DFT results

crystal, symmetry, theory, average distance from the Pb site to its 5 nearest neighbors [Å]
PbPSe3, "P2_1/c, #14", DFT (PBE), 3.189